Relaxed structures from a DFT study of these cases:
- Ti on Ga's site with added H near the interface of amorphous Al2O3 on β-Ga2O3(-201)
- Ti on Ga's site near the interface of amorphous Al2O3 on β-Ga2O3(-201)

They can include metastable forms and reference structures, such as a clean host or a free molecule. Learned potentials proposed many of the starting structures, and made any amorphous part.

A periodic cell (Al48Ga59HO162Ti), relaxed in r2SCAN:
271
Lattice="10.5862 0 0 0.3246 10.5813 0 0 0 25.3893" pbc="T T T"
Al 0.459 9.925 0.031
Ga 5.968 8.671 0.13
Ga 3.677 6.648 0.221
Ga 9.876 2.246 0.35
Ga 7.826 0.135 0.422
Ga 1.688 4.225 0.449
O 3.377 4.846 0.825
O 5.447 6.931 0.789
O 7.604 9.067 1.039
O 0.981 2.661 1.089
O 0.397 5.506 1.076
O 4.762 9.943 1.107
O 9.59 0.459 1.181
O 3.879 1.901 1.241
O 6.202 4.01 1.163
O 8.387 6.125 1.165
O 6.65 1.424 1.267
O 2.608 7.683 1.286
O 10.487 8.482 1.312
O 1.847 10.419 1.316
O 8.808 3.378 1.408
Ga 6.455 5.872 2.025
Ga 4.34 3.751 2.089
Ga 2.077 1.59 2.233
Ga 1.038 7.175 2.248
Ga 8.691 8.013 2.188
Ga 3.212 9.265 2.169
Ga 5.067 0.782 2.423
Ga 7.269 2.887 2.486
Ga 9.379 4.936 2.482
Ga 10.841 10.102 2.631
O 4.938 5.298 3.131
O 2.762 3.199 3.164
O 7.121 7.349 3.157
O 3.316 0.374 3.301
O 5.503 2.516 3.335
O 9.894 6.705 3.262
O 7.663 4.628 3.358
O 2.072 6.019 3.427
O 4.288 8.177 3.417
O 1.489 8.822 3.407
O 0.629 1.065 3.491
O 9.26 9.435 3.459
O 6.457 10.244 3.51
O 8.33 1.75 3.594
O 10.521 3.917 3.568
Ga 3.783 6.485 3.958
Ga 5.988 8.523 4.016
Ga 1.659 4.346 4.072
Ga 7.795 0.09 4.158
Ga 10.01 2.253 4.152
Ga 9.75 6.875 5.135
Ga 3.192 0.518 5.159
Ga 5.376 2.646 5.196
Ga 7.553 4.763 5.209
Ga 1.378 8.95 5.247
O 4.895 0.955 5.715
O 7.082 3.066 5.735
O 9.26 5.198 5.724
O 0.848 7.274 5.739
O 3.064 9.428 5.75
O 4.213 3.841 5.928
O 1.488 4.48 5.934
O 6.402 5.965 5.931
O 3.662 6.602 5.862
O 8.603 8.051 5.946
O 5.863 8.708 5.896
O 7.688 0.252 5.997
O 2.06 1.714 5.963
O 9.871 2.382 5.998
O 10.792 10.16 5.986
Ga 4.85 5.377 6.938
Ga 4.098 8.348 6.936
Ga 0.503 1.133 6.987
Ga 8.104 2.022 7.017
Ga 2.678 3.25 6.976
Ga 10.287 4.136 6.983
Ga 1.896 6.227 6.953
Ga 7.05 7.483 6.958
Ga 9.228 9.582 6.988
Ga 6.255 10.477 6.971
O 9.319 0.769 8.007
O 6.55 1.43 8.009
O 0.919 2.897 7.997
O 8.738 3.561 8.017
O 3.1 5.023 7.978
O 0.338 5.655 7.991
O 5.274 7.125 7.964
O 2.529 7.772 7.961
O 7.457 9.223 7.993
O 4.714 9.892 7.97
O 5.931 4.274 8.13
O 1.546 0.066 8.214
O 3.723 2.19 8.207
O 8.078 6.417 8.214
O 10.262 8.512 8.217
Ga 3.245 0.502 8.766
Ga 5.407 2.64 8.784
Ga 7.574 4.751 8.797
Ga 9.775 6.836 8.798
Ga 1.373 8.963 8.75
Ga 5.162 7.246 9.834
Ga 9.204 0.899 9.863
Ga 0.789 3.042 9.855
Ga 2.981 5.169 9.853
Ga 7.347 9.362 9.855
O 4.797 5.458 10.228
O 0.315 1.35 10.411
O 2.487 3.487 10.404
O 6.845 7.687 10.423
O 9.043 9.797 10.419
O 4.049 8.564 10.543
O 5.879 0.002 10.618
O 3.124 0.672 10.625
O 8.043 2.1 10.631
O 10.195 4.215 10.637
O 1.662 6.299 10.562
O 1.273 9.069 10.609
O 5.3 2.757 10.652
O 7.48 4.881 10.669
O 9.62 6.985 10.663
H 3.591 6.659 11.149
Ga 1.367 0.267 11.622
Ga 6.495 1.527 11.648
Ga 3.524 2.426 11.65
Ti 2.547 7.759 11.601
Ga 4.661 10.038 11.646
Ga 8.659 3.635 11.658
Ga 5.708 4.516 11.667
Ga 0.195 5.74 11.7
Ga 7.87 6.636 11.7
Ga 10.091 8.717 11.66
O 1.989 1.811 12.64
O 4.114 4.006 12.625
O 10.72 10.267 12.625
O 4.733 1.185 12.722
O 6.923 3.295 12.735
O 6.274 6.077 12.666
O 8.524 8.166 12.672
O 2.902 9.61 12.654
O 7.524 0.444 12.846
O 9.711 2.571 12.843
O 9.094 5.406 12.782
O 0.678 7.502 12.773
O 5.678 8.906 12.835
O 1.299 4.683 12.85
O 3.391 6.919 13.172
Ga 9.231 0.883 13.352
Ga 0.821 2.999 13.393
Ga 7.367 9.348 13.42
Ga 2.959 5.142 13.497
Ga 5.165 7.274 13.506
Al 2.787 9.727 14.428
Al 4.666 1.2 14.528
Al 6.882 3.374 14.536
Al 9.134 5.486 14.607
Al 0.555 7.634 14.593
O 4.446 10.141 14.942
O 6.294 1.753 15.002
O 1.293 0.249 15.137
O 8.539 3.865 15.08
O 0.186 5.966 15.119
O 9.085 0.973 15.189
O 0.736 2.918 15.223
O 5.662 4.524 15.215
O 2.139 8.251 15.174
O 2.874 5.025 15.295
O 8.006 6.667 15.321
O 5.34 7.366 15.343
O 7.258 9.486 15.262
O 3.525 2.303 15.361
O 9.978 8.748 15.396
Al 6.434 6.057 15.94
Al 1.851 1.711 16.013
Al 7.306 0.668 16.118
Al 4.062 3.881 16.121
Al 9.638 2.725 16.216
Al 5.561 9.051 16.181
Al 10.5 10.347 16.174
Al 8.457 8.29 16.435
Al 1.353 5.147 16.463
Al 2.333 8.31 16.971
O 5.637 0.127 17.064
O 0.107 1.372 17.124
O 7.971 2.247 17.072
O 10.471 4.169 17.192
O 8.72 10.194 17.239
O 3.945 9.044 17.267
O 6.929 5.234 17.409
O 1.503 6.776 17.352
O 6.75 8.077 17.35
O 2.639 4.157 17.454
O 1.031 9.457 17.459
O 2.6 1.031 17.551
O 5.09 3.502 17.676
O 9.309 7.18 17.708
Al 4.087 0.136 17.925
Al 6.975 3.39 18.102
Al 1.071 0.426 18.294
Al 8.212 5.929 18.375
Al 3.807 4.101 18.74
Al 0.325 7.409 18.697
Al 7.793 0.526 18.823
Al 10.216 4.088 18.927
O 8.463 4.238 18.997
Al 6.626 8.259 19.123
O 6.622 1.899 19.176
O 10.701 5.732 19.562
O 2.1 7.893 19.631
O 4.365 0.43 19.674
O 4.174 5.549 19.67
O 7.481 6.793 19.731
O 4.921 8.327 19.72
O 7.543 9.623 19.714
O 9.146 0.677 19.891
O 0.466 2.857 19.864
O 10.296 8.572 19.929
O 1.167 0.159 19.962
O 3.487 2.923 20.016
Al 3.605 7.163 20.122
Al 5.213 2.05 20.289
Al 1.938 3.052 20.831
Al 4.409 9.7 20.804
Al 10.526 1.261 20.91
Al 1.228 9.09 20.856
Al 9.053 9.593 20.874
O 5.814 3.706 20.977
Al 5.029 5.285 21.348
Al 0.325 5.807 21.312
Al 7.986 6.483 21.404
O 1.663 4.644 21.678
O 9.239 5.225 21.844
O 4.085 6.848 21.809
O 2.911 9.413 21.776
O 8.641 8.021 21.934
O 10.597 10.227 21.926
O 5.393 1.46 21.985
O 1.57 1.808 21.965
O 0.902 7.311 22.007
O 6.406 6.226 22.085
O 5.542 9.303 22.092
O 9.494 2.197 22.241
O 8.141 10.541 22.322
Al 6.158 0.055 22.754
Al 5.607 3.122 22.772
O 4.289 4.395 22.775
Al 5.48 7.628 22.834
Al 8.89 3.723 22.903
Al 9.258 0.634 23.221
Al 2.647 4.745 23.179
O 7.192 3.692 23.499
Al 3.1 9.396 23.566
Al 1.737 1.704 23.688
Al 0.976 7.356 23.74
Al 8.623 8.275 23.684
O 6.914 7.948 24
O 3.054 0.516 24.11
O 2.06 3.392 24.16
O 2.19 6.119 24.221
O 9.863 7.025 24.246
O 4.264 8.144 24.196
O 1.522 8.938 24.267
O 0.235 1.013 24.364
O 5.272 2.405 24.417
O 9.755 4.131 24.414
O 9.409 9.714 24.407
O 6.2 10.484 24.51
O 8.257 1.658 24.681
Al 4.489 0.958 25.153
Al 6.82 2.87 25.156
Al 9.581 5.641 25.303

A periodic cell (Al48Ga59HO162Ti, charge +1, net moment 1 μB), relaxed in r2SCAN:
271
Lattice="10.5862 0 0 0.3246 10.5813 0 0 0 25.3893" pbc="T T T"
Al 0.456 9.927 0.023
Ga 5.967 8.67 0.123
Ga 3.675 6.649 0.209
Ga 9.876 2.248 0.34
Ga 7.823 0.132 0.414
Ga 1.685 4.228 0.437
O 3.372 4.849 0.827
O 5.442 6.933 0.791
O 7.596 9.069 1.044
O 0.978 2.668 1.092
O 0.39 5.506 1.074
O 4.76 9.941 1.104
O 9.585 0.461 1.179
O 3.878 1.903 1.237
O 6.204 4.008 1.159
O 8.381 6.122 1.161
O 6.649 1.42 1.269
O 2.608 7.68 1.284
O 10.481 8.482 1.308
O 1.844 10.422 1.311
O 8.813 3.372 1.414
Ga 6.456 5.871 2.012
Ga 4.339 3.749 2.078
Ga 2.075 1.592 2.223
Ga 1.033 7.175 2.231
Ga 8.687 8.013 2.179
Ga 3.209 9.268 2.153
Ga 5.07 0.779 2.409
Ga 7.27 2.883 2.475
Ga 9.382 4.932 2.469
Ga 10.837 10.105 2.62
O 4.941 5.294 3.13
O 2.767 3.195 3.17
O 7.122 7.344 3.161
O 3.316 0.377 3.291
O 5.505 2.512 3.333
O 9.889 6.704 3.254
O 7.668 4.623 3.357
O 2.062 6.024 3.428
O 4.28 8.185 3.418
O 1.485 8.824 3.397
O 0.629 1.063 3.494
O 9.26 9.433 3.463
O 6.449 10.249 3.519
O 8.318 1.76 3.615
O 10.515 3.922 3.579
Ga 3.779 6.488 3.927
Ga 5.985 8.524 4
Ga 10.008 2.253 4.144
Ga 1.657 4.346 4.056
Ga 7.793 0.089 4.152
Ga 3.187 0.522 5.138
Ga 9.747 6.882 5.114
Ga 5.381 2.633 5.181
Ga 7.567 4.757 5.197
Ga 1.367 8.963 5.227
O 4.883 0.954 5.728
O 9.263 5.212 5.738
O 0.836 7.289 5.737
O 3.05 9.439 5.749
O 7.06 3.088 5.777
O 3.664 6.6 5.848
O 4.231 3.827 5.942
O 1.495 4.485 5.928
O 6.418 5.948 5.949
O 8.605 8.055 5.942
O 5.857 8.699 5.893
O 7.679 0.256 5.999
O 2.056 1.712 5.958
O 9.866 2.39 5.999
O 10.787 10.166 5.987
Ga 4.857 5.37 6.908
Ga 1.896 6.236 6.911
Ga 7.063 7.483 6.938
Ga 4.092 8.349 6.896
Ga 0.499 1.136 6.978
Ga 8.105 2.022 7.009
Ga 2.679 3.236 6.952
Ga 10.287 4.142 6.981
Ga 9.226 9.587 6.98
Ga 6.25 10.479 6.969
O 5.269 7.113 7.944
O 9.313 0.775 8.007
O 6.543 1.446 8.014
O 0.916 2.902 7.992
O 8.723 3.57 8.02
O 3.112 5.024 7.952
O 0.366 5.653 8.011
O 2.533 7.768 7.956
O 7.452 9.225 7.988
O 4.716 9.869 7.988
O 1.544 0.073 8.213
O 3.721 2.193 8.212
O 8.079 6.422 8.221
O 10.258 8.518 8.216
O 5.839 4.371 8.292
Ga 1.372 8.968 8.729
Ga 3.246 0.501 8.758
Ga 5.403 2.65 8.786
Ga 7.569 4.759 8.8
Ga 9.78 6.838 8.789
Ga 5.17 7.394 9.745
Ga 0.77 3.034 9.848
Ga 2.831 5.151 9.752
Ga 7.352 9.376 9.847
Ga 9.192 0.91 9.857
O 0.299 1.357 10.412
O 2.48 3.477 10.386
O 6.847 7.691 10.404
O 9.034 9.811 10.419
O 4.519 5.736 10.535
O 5.864 -0.001 10.61
O 3.122 0.666 10.621
O 8.038 2.109 10.642
O 10.2 4.231 10.629
O 1.751 6.315 10.631
O 4.019 8.502 10.6
O 1.225 9.122 10.598
O 5.311 2.796 10.663
O 7.444 4.874 10.68
O 9.637 6.988 10.659
H 4.158 6.118 11.388
Ga 1.351 0.312 11.636
Ga 3.532 2.417 11.641
Ga 6.498 1.502 11.653
Ga 8.685 3.636 11.669
Ga 0.22 5.754 11.706
Ga 7.878 6.628 11.691
Ti 2.398 7.916 11.656
Ga 10.049 8.738 11.671
Ga 4.648 10.02 11.652
Ga 5.79 4.431 11.777
O 1.993 1.835 12.634
O 4.14 3.969 12.636
O 10.715 10.272 12.631
O 4.747 1.184 12.713
O 6.305 6.055 12.672
O 8.501 8.164 12.661
O 2.908 9.673 12.68
O 7.532 0.431 12.843
O 9.727 2.563 12.841
O 6.963 3.265 12.779
O 9.101 5.398 12.772
O 3.545 6.757 12.833
O 0.634 7.504 12.796
O 5.682 8.9 12.836
O 1.306 4.676 12.852
Ga 9.228 0.886 13.37
Ga 0.822 3.003 13.415
Ga 7.363 9.348 13.437
Ga 2.966 5.108 13.492
Ga 5.196 7.267 13.503
Al 4.669 1.214 14.525
Al 2.791 9.76 14.451
Al 6.907 3.365 14.589
Al 9.134 5.494 14.604
Al 0.547 7.641 14.615
O 4.456 10.156 14.943
O 6.296 1.746 15.009
O 1.292 0.27 15.145
O 8.564 3.871 15.083
O 0.186 5.966 15.115
O 2.168 8.238 15.134
O 9.085 0.979 15.198
O 0.75 2.942 15.24
O 5.677 4.53 15.216
O 3.527 2.321 15.35
O 2.899 5.07 15.284
O 8.002 6.676 15.309
O 5.318 7.364 15.33
O 7.258 9.483 15.271
O 9.979 8.758 15.404
Al 1.858 1.729 16.029
Al 6.437 6.074 15.957
Al 7.3 0.672 16.137
Al 4.073 3.894 16.119
Al 9.642 2.739 16.235
Al 5.557 9.057 16.182
Al 10.492 10.359 16.191
Al 8.458 8.291 16.444
Al 1.349 5.147 16.46
Al 2.337 8.308 16.961
O 5.641 0.122 17.073
O 0.107 1.382 17.134
O 7.962 2.267 17.055
O 10.47 4.177 17.202
O 8.717 10.198 17.247
O 1.498 6.782 17.334
O 6.738 8.059 17.34
O 3.944 9.047 17.254
O 2.644 4.156 17.429
O 6.942 5.232 17.408
O 1.044 9.465 17.442
O 2.607 1.038 17.553
O 5.092 3.509 17.672
O 9.309 7.179 17.706
Al 4.09 0.137 17.931
Al 6.975 3.391 18.112
Al 1.077 0.429 18.296
Al 8.223 5.922 18.382
Al 3.802 4.098 18.733
Al 0.329 7.404 18.701
Al 7.783 0.511 18.843
Al 10.215 4.083 18.937
O 8.463 4.231 19.005
Al 6.618 8.245 19.123
O 6.62 1.892 19.171
O 10.698 5.73 19.561
O 2.093 7.886 19.619
O 4.363 0.427 19.676
O 4.166 5.547 19.662
O 7.479 6.785 19.729
O 4.912 8.323 19.712
O 7.536 9.607 19.715
O 9.141 0.668 19.897
O 0.467 2.848 19.861
O 10.294 8.569 19.924
O 1.166 0.152 19.961
O 3.482 2.918 20.005
Al 3.597 7.159 20.119
Al 5.21 2.047 20.287
Al 1.937 3.047 20.83
Al 4.406 9.694 20.803
Al 10.526 1.254 20.911
Al 1.225 9.084 20.857
Al 9.052 9.581 20.877
O 5.81 3.703 20.966
Al 5.025 5.282 21.341
Al 0.324 5.804 21.312
Al 7.983 6.476 21.405
O 1.66 4.64 21.673
O 9.24 5.22 21.843
O 4.081 6.843 21.804
O 2.907 9.404 21.771
O 8.641 8.013 21.931
O 10.596 10.219 21.928
O 5.394 1.458 21.982
O 1.569 1.801 21.961
O 0.903 7.31 22.002
O 6.402 6.221 22.081
O 5.538 9.298 22.091
O 9.493 2.192 22.239
O 8.139 10.531 22.321
Al 6.155 0.05 22.75
Al 5.605 3.12 22.764
O 4.287 4.39 22.767
Al 5.478 7.623 22.831
Al 8.889 3.718 22.899
Al 9.254 0.63 23.216
Al 2.646 4.742 23.173
O 7.191 3.69 23.492
Al 3.097 9.391 23.561
Al 1.735 1.701 23.684
Al 0.973 7.354 23.736
Al 8.62 8.274 23.679
O 6.912 7.945 23.999
O 3.052 0.512 24.105
O 2.059 3.388 24.155
O 2.185 6.112 24.22
O 9.861 7.024 24.242
O 4.261 8.137 24.194
O 1.52 8.936 24.266
O 0.232 1.012 24.363
O 5.269 2.405 24.412
O 9.752 4.124 24.416
O 9.404 9.713 24.408
O 6.199 10.483 24.508
O 8.254 1.659 24.679
Al 4.486 0.959 25.142
Al 6.818 2.87 25.144
Al 9.575 5.641 25.295

A periodic cell (Al48Ga59HO162Ti, charge -1, net moment 1 μB), relaxed in r2SCAN:
271
Lattice="10.5862 0 0 0.3246 10.5813 0 0 0 25.3893" pbc="T T T"
Al 0.458 9.924 0.043
Ga 5.964 8.674 0.13
Ga 3.673 6.65 0.227
Ga 7.827 0.134 0.424
Ga 9.876 2.238 0.353
Ga 1.685 4.226 0.456
O 3.377 4.845 0.814
O 5.446 6.929 0.777
O 7.606 9.063 1.03
O 0.981 2.656 1.083
O 0.392 5.504 1.069
O 4.76 9.947 1.1
O 9.589 0.457 1.184
O 3.881 1.906 1.234
O 6.201 4.009 1.155
O 8.379 6.118 1.152
O 6.652 1.426 1.256
O 2.599 7.691 1.278
O 10.486 8.484 1.312
O 1.845 10.421 1.318
O 8.796 3.376 1.386
Ga 6.457 5.87 2.016
Ga 4.341 3.749 2.083
Ga 2.075 1.591 2.235
Ga 8.688 8.015 2.189
Ga 3.208 9.267 2.177
Ga 1.036 7.185 2.26
Ga 5.066 0.784 2.421
Ga 7.269 2.884 2.485
Ga 9.374 4.935 2.473
Ga 10.843 10.101 2.648
O 2.757 3.204 3.147
O 4.939 5.297 3.109
O 7.118 7.349 3.143
O 9.882 6.703 3.247
O 3.318 0.385 3.289
O 5.508 2.511 3.327
O 7.665 4.62 3.35
O 2.079 6.007 3.393
O 4.299 8.168 3.383
O 1.488 8.822 3.417
O 0.626 1.071 3.49
O 10.518 3.906 3.543
O 9.254 9.437 3.456
O 6.465 10.242 3.488
O 8.333 1.746 3.586
Ga 3.787 6.481 3.94
Ga 5.988 8.525 4.011
Ga 1.651 4.346 4.063
Ga 7.791 0.09 4.169
Ga 10.007 2.255 4.164
Ga 9.731 6.87 5.129
Ga 3.196 0.533 5.154
Ga 5.39 2.633 5.194
Ga 7.562 4.747 5.208
Ga 1.397 8.927 5.284
O 4.908 0.943 5.701
O 7.092 3.054 5.736
O 9.268 5.184 5.71
O 0.841 7.235 5.678
O 3.101 9.429 5.686
O 3.666 6.596 5.825
O 4.228 3.832 5.889
O 1.466 4.469 5.909
O 6.408 5.948 5.902
O 8.595 8.049 5.942
O 5.871 8.72 5.875
O 7.691 0.252 6.003
O 2.058 1.719 5.956
O 9.867 2.377 6.005
O 10.802 10.147 6
Ga 4.848 5.374 6.915
Ga 1.894 6.21 6.923
Ga 4.111 8.347 6.907
Ga 0.504 1.138 6.999
Ga 8.102 2.022 7.038
Ga 2.687 3.253 6.971
Ga 10.284 4.136 7.001
Ga 7.042 7.472 6.961
Ga 9.221 9.578 6.999
Ga 6.253 10.477 6.988
O 2.423 7.876 7.752
O 3.096 4.957 7.9
O 5.325 7.123 7.901
O 9.317 0.768 8.016
O 6.536 1.447 8.008
O 0.914 2.897 7.998
O 8.718 3.575 8.015
O 0.349 5.661 7.993
O 7.454 9.224 7.995
O 4.705 9.881 7.968
O 1.547 0.08 8.222
O 3.736 2.171 8.188
O 5.889 4.314 8.198
O 8.094 6.403 8.201
O 10.244 8.511 8.226
Ga 1.355 8.98 8.748
Ga 3.249 0.499 8.778
Ga 5.394 2.652 8.811
Ga 7.56 4.763 8.827
Ga 9.776 6.83 8.811
H 3.451 6.815 9.283
Ga 3.05 5.292 9.826
Ga 5.018 7.177 9.819
Ga 9.213 0.884 9.879
Ga 0.849 3.066 9.868
Ga 7.315 9.296 9.87
O 0.322 1.37 10.412
O 2.545 3.544 10.384
O 6.777 7.625 10.406
O 9.017 9.784 10.421
O 3.122 0.674 10.628
O 4.786 5.462 10.565
O 1.237 9.105 10.611
O 6.208 10.552 10.629
O 8.057 2.085 10.652
O 5.311 2.721 10.674
O 10.226 4.206 10.651
O 7.515 4.867 10.694
O 1.728 6.27 10.745
O 9.626 6.982 10.668
O 4.065 8.521 10.705
Ga 1.363 0.298 11.635
Ga 6.498 1.495 11.642
Ga 3.533 2.439 11.636
Ga 8.688 3.63 11.658
Ga 0.22 5.732 11.732
Ga 7.854 6.621 11.685
Ti 2.451 7.863 11.688
Ga 10.059 8.72 11.673
Ga 4.663 10.019 11.676
Ga 5.732 4.485 11.803
O 1.99 1.833 12.636
O 10.703 10.282 12.625
O 4.743 1.156 12.729
O 8.496 8.161 12.662
O 2.888 9.691 12.704
O 6.948 3.269 12.766
O 4.149 3.889 12.763
O 9.121 5.395 12.794
O 6.378 6.035 12.803
O 0.61 7.523 12.824
O 7.52 0.441 12.874
O 9.712 2.572 12.873
O 1.293 4.672 12.921
O 5.68 8.911 12.9
O 3.483 6.816 13.006
Ga 9.222 0.889 13.367
Ga 0.823 2.992 13.42
Ga 7.369 9.342 13.439
Ga 2.979 5.109 13.483
Ga 5.192 7.251 13.49
Al 4.662 1.211 14.523
Al 2.786 9.75 14.458
Al 6.891 3.365 14.558
Al 9.137 5.488 14.607
Al 0.544 7.64 14.617
O 6.289 1.751 15.031
O 4.443 10.161 14.986
O 8.541 3.869 15.109
O 1.283 0.251 15.179
O 9.083 0.98 15.21
O 5.67 4.512 15.24
O 10.767 5.973 15.153
O 2.154 8.243 15.169
O 0.737 2.914 15.255
O 2.885 5.046 15.302
O 8.018 6.671 15.348
O 5.334 7.362 15.348
O 7.268 9.485 15.286
O 3.522 2.301 15.384
O 9.979 8.757 15.424
Al 6.435 6.056 15.935
Al 1.856 1.718 16.039
Al 7.305 0.662 16.131
Al 4.063 3.888 16.118
Al 9.64 2.728 16.234
Al 5.562 9.046 16.182
Al 10.494 10.354 16.196
Al 8.456 8.287 16.443
Al 1.355 5.149 16.459
Al 2.34 8.303 16.969
O 5.651 0.116 17.098
O 7.971 2.245 17.098
O 0.101 1.37 17.158
O 10.471 4.172 17.209
O 3.946 9.037 17.283
O 8.726 10.198 17.259
O 6.924 5.24 17.418
O 1.513 6.776 17.366
O 6.752 8.076 17.362
O 2.633 4.152 17.458
O 1.037 9.444 17.476
O 2.602 1.027 17.573
O 5.088 3.504 17.691
O 9.312 7.186 17.725
Al 4.091 0.131 17.931
Al 6.97 3.398 18.111
Al 1.075 0.415 18.305
Al 8.207 5.939 18.377
Al 3.8 4.103 18.742
Al 0.329 7.419 18.7
Al 7.791 0.538 18.826
Al 10.213 4.099 18.938
O 8.46 4.251 19.011
Al 6.625 8.269 19.128
O 6.62 1.909 19.193
O 10.707 5.74 19.572
O 2.099 7.897 19.65
O 4.361 0.434 19.683
O 4.168 5.551 19.676
O 7.477 6.801 19.737
O 4.92 8.33 19.728
O 7.54 9.631 19.724
O 9.14 0.682 19.902
O 0.459 2.867 19.88
O 10.296 8.578 19.938
O 1.165 0.163 19.976
O 3.482 2.93 20.026
Al 3.605 7.166 20.126
Al 5.207 2.055 20.293
Al 1.934 3.06 20.84
Al 4.406 9.703 20.809
Al 10.524 1.266 20.915
Al 1.225 9.093 20.869
Al 9.051 9.6 20.876
O 5.811 3.711 20.985
Al 0.326 5.816 21.318
Al 5.027 5.289 21.353
Al 7.984 6.488 21.407
O 1.663 4.652 21.687
O 9.239 5.231 21.846
O 4.085 6.852 21.813
O 2.91 9.418 21.786
O 8.64 8.025 21.938
O 10.596 10.231 21.935
O 5.391 1.465 21.989
O 1.57 1.813 21.973
O 0.899 7.319 22.016
O 6.405 6.229 22.089
O 5.543 9.306 22.093
O 9.493 2.2 22.244
O 8.14 10.544 22.326
Al 6.157 0.059 22.754
Al 5.608 3.126 22.776
O 4.289 4.4 22.783
Al 5.479 7.633 22.837
Al 8.891 3.726 22.902
Al 9.257 0.636 23.226
Al 2.647 4.749 23.188
O 7.196 3.693 23.5
Al 3.099 9.402 23.574
Al 1.736 1.709 23.696
Al 0.975 7.362 23.749
Al 8.621 8.278 23.688
O 6.913 7.951 24
O 3.055 0.522 24.113
O 2.059 3.396 24.164
O 2.191 6.127 24.222
O 9.861 7.028 24.248
O 4.264 8.152 24.195
O 1.52 8.944 24.272
O 0.235 1.013 24.368
O 5.277 2.405 24.416
O 9.76 4.136 24.404
O 9.411 9.714 24.41
O 6.199 10.485 24.507
O 8.261 1.653 24.675
Al 4.493 0.96 25.154
Al 6.827 2.869 25.16
Al 9.579 5.64 25.298
